Calculated properties

Calculations on Ag2TaAsO6 (R-3) with r2SCAN yield a formation energy of -1.51 eV per atom.

With WC, we obtain for Sr2N (R-3m) a density of states within about 0.2 eV of the Fermi level of 0.291 states/eV per atom and a mean Fermi velocity of 5.116 10⁵ m/s.

Calculations on CrAsCl (P3m1) with rev-vdW-DF2 (remark: not the ground state) yield a computed band gap of 0.00 eV.

Calculations on ZnSiN2 (R-3m) (+5.4% shear strain between [0001] and [11-20]) with GLLB-SC yield a computed band gap of 3.34 eV.

With PBE, we obtain for NbSiC2 (P3m1) (P3m1 order with 25% unlike pairs) a density of states within about 0.4 eV of the Fermi level of 0.293 states/eV per atom and an energy relative to the P63mc order of -102.7 meV/atom.

With revTPSS, we obtain for InGa3Al2As6 (Cm) a mean electron effective mass of 0.07 electron masses.

Calculations on InAlAsSb (P3m1) with PET-OMat-S (machine-learned potential) yield a volume of 29.9 Å³ per atom.

With PBEsol, we obtain for L21 TiNi2In (+0.75% biaxial strain in the (001) plane) a density of states within about 0.2 eV of the Fermi level of 0.868 states/eV per atom, a mean Fermi velocity of 2.804 10⁵ m/s, an energy relative to the unstrained cell of 0.688 meV/atom and a mean in-plane stress, positive in tension of 1.069 GPa.

Calculations on SnSSe (Cm) with LDA yield a computed smallest direct gap of 0.698 eV.

Calculations on MgSe2O5 (C2/c) with SevenNet-l3i5 (machine-learned potential) yield a bulk modulus of 38 GPa.

Calculations on InAlO3 (R3m) with vdW-DF-C09 (remark: doubtful) yield a density of states within about 0.2 eV of the Fermi level of 0.164 states/eV per atom.

With PET-OMat-S (machine-learned potential), we obtain for PbVN2 (R-3m) (at 4 GPa) a volume of 12.6 Å³ per atom.

Calculations on BaTiO3 (Pm-3m) (on the lattice of SrTiO3) with GW (G0W0 from LDA) yield a computed band gap of 3.23 eV. Measurements on unstrained BaTiO3 (Pm-3m) find a band gap of 3.41 eV (thermal gap from high-temperature equilibrium conductivity (above 600 C), conductivity minimum vs PO2).

Calculations on Li3Ag3PAs (P3m1) (at 5 GPa) with PBEsol yield a volume of 15.2 Å³ per atom.

Calculations on Cd3Hg2S3Se2 (R3m) (-0.5% biaxial strain in the (0001) plane) with PBE yield a volume of 27.7 Å³ per atom.

Calculations on Pb2Mn2PAs (Pmm2) with PBE (remark: doubtful) yield a lattice constant c of 7.625 Å.